Crystal & Space group & Functional & Net moment [μB/atom] \\
\hline
CuNi$_{4}$Se$_{5}$ & #51 & r2SCAN+rVV10 & 0.00 \\
Zn$_{2}$Al$_{2}$PN$_{5}$ & #4 & r2SCAN+rVV10 & 0.00 \\
Ni2GaAlS5 & P63mc & DFT (r2SCAN) & 0.00 \\
nickel selenide & #131 & DFT (r2SCAN) & 0.00 \\
Ga$_{2}$Ge$_{3}$Bi$_{5}$ & #139 & r2SCAN+rVV10 & 0.00 \\
SrMn$_{2}$ScAsO$_{3}$ & #107 & DFT (r2SCAN) & 0.00 \\
Nb$_{3}$N & #20 & DFT (r2SCAN) & 0.00 \\
BaFeAs$_{2}$ & #44 & DFT (r2SCAN) & 0.00 \\